DFT results

## fluorine-terminated m-ZrO2(-111) with a F surface density of 18.0 nm⁻², reaction Zr(C2H5)* + F* + Zn(C2H5)2(g) → Zr(C2H5)2* + ZnF(C2H5)(g) at a top Zr atom (originally bonded to 6 F; already out on the surface, 6.4 Å from its lattice site), rebuilt surface geometry, in-plane cell area 1.33 nm²
RPBE//r2SCAN+rVV10 results
remark: not checked against measurements; includes a rearrangement of the surface; the surface has many rebuilt forms, and lower ones may exist; the surface is metastable, as it has a lower form
reaction energy for uptake of the ligand: 0.38 eV

## ScF3(100) (6-fold coordinated site), reaction Sc(HCOO)2* + F* + HCOOH(g) → Sc(HCOO)3* + HF(g) at a top Sc atom (originally bonded to 6 F), 1.62 nm^2 surface supercell
RPBE//r2SCAN+rVV10 results
remark: not checked against measurements; a state may be metastable
reaction energy for uptake of the ligand: 0.69 eV

## CuCl(110) facet, reaction Cu* + Cl* + CH4(g) → Cu(CH3)* + HCl(g) at a top Cu atom (originally bonded to 3 Cl), 1.60 nm^2 surface supercell
RPBE//r2SCAN+rVV10 results
remark: not checked against measurements; the whole slab distorted, so it may not be the real surface
reaction energy for uptake of the ligand: 1.76 eV

## LaCl3(10-10) facet, reaction La(CH3COO)2* + Cl* + CH3COOH(g) → La(CH3COO)3* + HCl(g) at a top La atom (originally bonded to 8 Cl), 1.96 nm^2 surface supercell
r2SCAN+rVV10 results
remark: not checked against measurements
reaction energy for uptake of the ligand: -0.12 eV

## amorphous HfOF2, reaction Hf(C2H5)2* + F* + Zn(C2H5)2(g) → Hf(C2H5)3* + ZnF(C2H5)(g) at a top Hf atom (originally bonded to 6 F), 1.39 nm^2 surface supercell
r2SCAN+rVV10 results
remark: not checked against measurements; one site of one small amorphous model
reaction energy for uptake of the ligand: 1.61 eV

## fluorinated rutile SnO2(110), with 9.3 F per nm², reaction Sn* + NH3(g) → Sn(NH3)* at a top Sn atom (originally bonded to 5 O and 1 F), 1.29 nm² cell
RPBE//r2SCAN+rVV10 results
remark: not checked against measurements; a state may be metastable; sensitive to the slab's thickness
reaction energy for uptake of the ligand: -0.23 eV

## CoF2(110) facet, reaction Co* + F* + SiCl4(g) → CoCl* + SiFCl3(g) at a top Co atom (originally bonded to 5 F), 1.25 nm^2 surface supercell
RPBE//r2SCAN+rVV10 results
remark: not checked against measurements; its electronic state is in doubt
reaction energy for uptake of the ligand: -0.73 eV

## CuBr(110) facet, reaction Cu(PMe3)* + PMe3(g) → Cu(PMe3)2* at a top Cu atom (originally bonded to 3 Br), 1.78 nm^2 surface supercell
HSE06-D3(BJ)//r2SCAN+rVV10 results
remark: not checked against measurements; a state may be metastable; the whole slab distorted, so it may not be the real surface
reaction energy for uptake of the ligand: -1.08 eV

## alpha-AlF3(11-20), reaction Al(NMe2)* + F* + Ga(NMe2)3(g) → Al(NMe2)2* + GaF(NMe2)2(g) at a top Al atom (originally bonded to 5 F), 1.39 nm^2 surface supercell
rev-vdW-DF2//r2SCAN+rVV10 results
remark: not checked against measurements; a state may be metastable
reaction energy for uptake of the ligand: 0.27 eV

## amorphous ZrF4, reaction Zr(CH3)3* + F* + CH4(g) → Zr(CH3)4* + HF(g) at a top Zr atom (originally bonded to 6 F), 1.39 nm^2 surface supercell
HSE06-D3(BJ)//r2SCAN+rVV10 results
remark: not checked against measurements; one site of one small amorphous model
reaction energy for uptake of the ligand: 3.53 eV

## HfF4(100), reaction Hf(tfac)* + F* + Htfac(g) → Hf(tfac)2* + HF(g) (tfac = trifluoroacetylacetonate) at a top Hf atom (originally bonded to 6 F), 1.52 nm² cell
ωB97M-V//r2SCAN+rVV10 results
remark: not checked against measurements; a state may be metastable
reaction energy for uptake of the ligand: -0.24 eV

## GaN(0001) with 3 F per 4 outermost Ga atoms, reaction Ga* + F* + HI(g) → GaI* + HF(g) at a top Ga atom (originally bonded to 3 N and 3 F), 1.40 nm^2 surface supercell
rev-vdW-DF2//r2SCAN+rVV10 results
remark: not checked against measurements; the polar slab has an unscreened field
reaction energy for uptake of the ligand: -0.88 eV

## 5-coordinated surface site of GaF3 (01-12), reaction Ga(NH2)2* + F* + NH3(g) → Ga(NH2)3* + HF(g) at a top Ga atom (originally bonded to 5 F), 2.01 nm^2 surface supercell
HSE06-D3(BJ)//r2SCAN+rVV10 results
remark: not checked against measurements; a state may be metastable
reaction energy for uptake of the ligand: 0.16 eV

## NiCl2(10-14) with an extra NiCl2 formula unit, reaction Ni* + Cl* + H2(g) → NiH* + HCl(g) at the added Ni atom (originally bonded to 4 Cl), 1.44 nm^2 surface supercell
r2SCAN+rVV10 results
remark: not checked against measurements; another spin state is close in energy
reaction energy for uptake of the ligand: 1.38 eV

## CaO(100) at zero adsorbate coverage, reaction CaCl2* + TMEDA(g) → CaCl2(TMEDA)* (TMEDA = tetramethylethylenediamine) at a top Ca atom (originally bonded to 5 O), 1.37 nm^2 surface supercell
ωB97M-V//r2SCAN+rVV10 results
remark: not checked against measurements; a state may be metastable
reaction energy for uptake of the ligand: -0.87 eV

## CoCl2(10-14) with an extra CoCl2 formula unit, reaction CoH* + Cl* + H2(g) → CoH2* + HCl(g) at the added Co atom (originally bonded to 4 Cl), 1.49 nm^2 surface supercell
rev-vdW-DF2//r2SCAN+rVV10 results
remark: not checked against measurements; a state may be metastable; another spin state is close in energy; its electronic state is in doubt
reaction energy for uptake of the ligand: 0.16 eV

## δ-ZnCl2(100), reaction Zn(py)* + pyridine(g) → Zn(py)2* (py = pyridine) at a top Zn atom (originally bonded to 4 Cl), 1.82 nm² cell
HSE06-D3(BJ)//r2SCAN+rVV10 results
remark: not checked against measurements
reaction energy for uptake of the ligand: -0.83 eV

## MgCl2(10-14) facet, reaction Mg* + Cl* + CH3COOH(g) → Mg(CH3COO)* + HCl(g) at a top Mg atom (originally bonded to 5 Cl), 1.56 nm^2 surface supercell
ωB97M-V//r2SCAN+rVV10 results
remark: not checked against measurements
reaction energy for uptake of the ligand: -0.27 eV

## clean bixbyite In2O3(111), reaction InCl3(py)* + pyridine(g) → InCl3(py)2* (py = pyridine) at a top In atom (originally bonded to 5 O), 1.78 nm^2 surface supercell
RPBE//r2SCAN+rVV10 results
remark: not checked against measurements; a state may be metastable
reaction energy for uptake of the ligand: -0.29 eV

## 5-coordinated surface site of FeF3 (01-12), reaction Fe(CH3)2* + F* + Al(CH3)3(g) → Fe(CH3)3* + AlF(CH3)2(g) at a top Fe atom (originally bonded to 5 F), 1.33 nm^2 surface supercell
rev-vdW-DF2//r2SCAN+rVV10 results
remark: not checked against measurements; a state may be metastable; its electronic state is in doubt
reaction energy for uptake of the ligand: -0.90 eV

## unfunctionalized hexagonal La2O3(0001), reaction LaCl3* + CO(g) → LaCl3(CO)* at a top La atom (originally bonded to 6 O), 1.20 nm^2 surface supercell
rev-vdW-DF2//r2SCAN+rVV10 results
remark: not checked against measurements; a state may be metastable
reaction energy for uptake of the ligand: -0.04 eV